DFT results

Crystal & Symmetry & Case & Method & Remark & Result \\
\hline
Ti on the Ni site at the (111) twin boundary in MnP-type NiSi & - & most stable site, solute coverage of 1 atom per 1.14 nm² & DFT-r2SCAN & - & d$_{min}$(Ti-Si) at the Ti solute 2.51 angstrom; d$_{min}$(Ti-Ni) at the Ti solute 2.69 angstrom; Bader charge on the Ti solute atom 1.32 e; Hirshfeld magnetic moment of the Ti solute 0.00 Bohr magnetons; Voronoi atomic volume of segregated Ti 14.4 Å³ \\
isolated Si atom on unsupported graphene with a DV defect & - & - & HSE06-D3(BJ) on r²SCAN+rVV10 geometries & barely checked against measurements; bonds of the sheet break open & deepest-site energy referenced to an adatom on the defect-free sheet -7.93 eV \\
alpha-quartz SiO$_{2}$ & P3$_{2}$21 & Al$_{Si}$-Zr$_{Si}$ complex, total magnetic moment 2 μB for q = +1 and 1 μB for q = 0, metastable configuration at q = +1 & DD-r²SCAN & the same atoms are lower as another defect; a real capture probably passes through an excited state; from an extrapolated curve; such barriers missed their lab check, and real ones can be far lower & classical thermal barrier for hole capture from the 1D configuration-coordinate model, starting charge state 0 0.01 eV \\
H-terminated Ge(100)-(2×1), one H per dimer atom, after substituting F for 6.3 H per nm² & - & simulation cell with a 1.28 nm² cross-section parallel to the surface & rev-vdW-DF2//r²SCAN+rVV10 & r2SCAN+rVV10 missed its lab check on level shifts & change in vacuum level on surface modification, aligned to the potential in the slab interior 2.31 eV \\
RhCl(CO)$_{2}$* → Rh(CO)$_{2}$* + Cl* on Rh(211) already carrying 3.7 × 10¹⁴ Si adatoms/cm² & - & 1.07 nm² of surface per periodic cell & harmonic transition-state theory on RPBE//rev-vdW-DF2 & a bond is so stretched that an adsorbate may be little more than its pieces; a ligand is bound by another atom than usual; an adsorbed state may be short-lived; it may split as it lands; no saddle, as the path falls straight to the products; may be too fast, as any rise to the separated fragments isn't counted & decadic logarithm of the forward rate coefficient in s⁻¹ at 200 °C 11.4; decadic logarithm of the forward rate coefficient in s⁻¹ at 300 °C 11.5; decadic logarithm of the forward rate coefficient in s⁻¹ at 400 °C 11.5 \\
amorphous-phase Si$_{4}$O$_{5}$N$_{2}$ & - & reaction Si-N + HBr → Si-Br + H-N of one molecule with one Si-N bond, one representative scissile bond of 1.73 Å making angles of 107° and 129° at N, first shells: 2 O and 2 N around the attacked Si, 3 Si around the leaving N & r²SCAN+rVV10 & this method missed its lab check on reaction energies; a learned potential made the glass; the attacked bond doesn't fully break & energy of reaction from the separated gas molecule and glass, negative when energetically favored 1.39 eV \\
(001) silicon with ZrO$_{2}$ over an interlayer of SiO$_{2}$ & - & Si atom (bonded to 3 O at 1.62 to 1.66 Å and 1 Si at 2.51 Å; 1.2 Å from the defect's centre; 2.5 Å into the amorphous SiO2 from the Si/SiO2 interface at the channel's upper face) at an O vacancy (charge 0; 2.2 Å into the amorphous SiO2 from the Si/SiO2 interface at the channel's upper face) in a stack & r²SCAN ΔSCF on HSE06 geometries & atoms' shifts narrowly missed their lab check; one small model of the interface; the frozen core made Si's shifts 12% too large in test molecules; includes this model's interface dipole & Si 2p XPS chemical shift from the mean binding energy inside the defect-free silicon 3.09 eV \\
aqueous [Y(C$_{2}$H$_{6}$O$_{7}$P$_{2}$)(H$_{2}$O)$_{6}$]⁺ ion & - & square antiprismatic, singlet, ligand bound by 2 phosphoryl O, protonated at alcohol O and phosphoryl O ×2; ligand, in any protonation state: 1-hydroxyethane-1,1-diphosphonate & B3LYP-D4/C-PCM with 12 explicit outer waters & - & average Y–O(phosphoryl) bond length 2.320 angstrom; Y–water bond distance (avg.) 2.442 angstrom; number of H-bonds donated to outer-shell waters 11; number of hydrogen bonds donated to the solute by outer-shell water molecules 9 \\
O diffusion along the Σ3 (111)[1-10] symmetric tilt grain boundary in fcc Ir & - & - & DFT-PBEsol & the same calculation in r2SCAN missed its lab check & E$_{segr}$ vs the solute in its ground-state site in bulk Ir (<0 = bound) -0.16 eV \\
gallium zinc oxide (amorphous, 1 Ga per 5 Zn) & - & O atom (neighbours Ga at 1.81 Å (which has 4 O), Zn at 1.93 Å (3 O), Zn at 1.96 Å (4 O); 2.93 Å from the defect) at an O vacancy (charge +1; the missing O was bonded to 1 Ga and 3 Zn; nearest metals Ga at 1.7 Å, Zn at 2.0 Å, Zn at 2.6 Å, Zn at 2.8 Å and Ga at 3.2 Å) & HSE06 on r²SCAN geometries & a learned potential made the glass; this form is never the stable one in HSE06 & integrated s spin density within the atom's PAW sphere 0.003 electrons; spin-up minus spin-down p occupancy of the atom's PAW sphere 0.037 electrons \\
amorphous multicomponent oxide with In, Ga and Zn cations in a mole ratio of 2:1:3 & - & O atom (neighbours Ga at 1.85 Å (which has 4 O), In at 2.22 Å (5 O), In at 2.34 Å (6 O)), quenched, defect-free, sample ID 1, 1 eV broadening applied, energy calibrant: measured ZnO peak & r²SCAN with half a core hole & not checked against measurements; a learned potential made the glass & O K-edge σ$_{abs}$ at peak 1 of 3 0.88 Mb; σ$_{peak}$ (O K-edge, 2nd of 3 peaks) 0.95 Mb; maximum cross-section of the 3rd of 3 peaks in the O K-edge absorption spectrum 1.21 Mb \\
rhombohedral Bi$_{2}$Se$_{3}$ & R-3m & Zn$_{Bi}$, μ$_{i}$ = μ$_{i}$(pure element) for every species & r²SCAN+rVV10 with HSE06 band edges & not checked against measurements & defect formation energy at mid-gap 0.07 eV; stable charge state q at midgap E$_{F}$ -1 e \\